Computed values

* freestanding (001)-oriented rutile SnO₂ (P42/mnm) film 10 cation layers thick, surface loading of 1 HF for every 23 Å² of each face: r2SCAN+rVV10 (remark: not checked against measurements; sensitive to the arrangement of H) mean bond length of F bound to 1 cation (at the face with the higher vacuum level) 1.91 Å, mean Bader charge of F bound to 1 cation (at the face with the higher vacuum level) -0.69 e, mean bond distance from O to its 2 nearest-neighbor cations at the surface where the vacuum level is higher 1.97 Å, average Bader charge of O bonded to 2 cations at the surface with the higher vacuum level -1.24 e, average cation–OH bond length for OH coordinated to 2 cations on the higher-vacuum-level face 2.10 Å, mean Bader charge on OH coordinated to 2 cations on the higher-vacuum-level side -0.63 e